Formula, Space group, Case, Method, Remark, Result
Ge₂SSe, P2₁/m, -, LDA, -, mh* (harmonic average over directions) 0.413 m₀
Y₃In₃AlGaN₈, Cm, uniaxial strain ε = +2.4% along [001], LDA, -, "mh* (harmonic average over directions) 1.146 m₀; strain energy per atom 2.244 meV/atom; σ (uniaxial, tension positive) 2.236 GPa"
KNbO3, Pm-3m, "+2.25% biaxial strain in the (001) plane, other dimensions held", PBEsol, -, strain energy per atom 18.30 meV/atom; mean biaxial stress (tension positive) 9.692 GPa
B2 RuTa, Pm-3m, -, PBE, -, electronic density of states near the Fermi level (within about 0.2 eV) 1.557 states/eV per atom; average Fermi velocity 3.343 10⁵ m/s
ω-WB₂, -, -, PBE, -, ΔHf -0.34 eV atom⁻¹
In₄Al₂PSb₅, P3m1, -, r2SCAN, -, ΔHf -0.21 eV atom⁻¹
Cd2Ta2O7, Fd-3m, "+3% biaxial strain in the (001) plane, other dimensions held", PBEsol, -, mean biaxial stress (tension positive) 10.20 GPa
In2ZrN2S2, P-6m2, at 8 GPa, BLYP, -, atomic volume 17.7 Å^3/atom
BSb, F-43m, -, PET-OMAD-S (machine-learned potential), -, atomic volume 17.8 Å^3/atom
lithium antimonide (Li₃Sb), Fm-3m, -, PBE+D3, -, frequency of the lowest Γ-point optical mode (negative values denote imaginary frequencies) 186.9 cm^-1
tin germanide (SnGe), I-4m2, -, LAK, doubtful: it includes the strain energy of another functional's geometry, ΔHf 0.47 eV atom⁻¹
GaAl₂BN₄, I-4, -, PBE0@PBE, -, calculated energy band gap 4.98 eV
Ga₂AlBN₄, Cm, at 4.5 GPa, rVV10, -, conduction-band effective mass 0.29 m₀
scandium bismuth iron oxide (ScBiFe₂O₆), P4/mmm, -, r2SCAN, doubtful: it includes the strain energy of another functional's geometry, ΔHf -1.64 eV atom⁻¹
Ti3Nb3Al2C4, P-3m1, +1% biaxial strain in the (0001) plane, r2SCAN, -, atomic volume 13.3 Å^3/atom
Ti₃TaSi₃Ge, Pm, -, PET-OMat-S (machine-learned potential), -, atomic volume 15.4 Å^3/atom